Calculated properties

- amorphous InGaZnO4 cooled from the melt at 270 K/ps, Ga atom (bonded to 4 O at 1.82 to 1.94 Å), quenched, defect-free, sample ID 7: r2SCAN (remark: such values missed their lab check; a learned potential made the glass) ⁷¹Ga quadrupole coupling constant (C_Q) 18.1 MHz, ηQ 0.49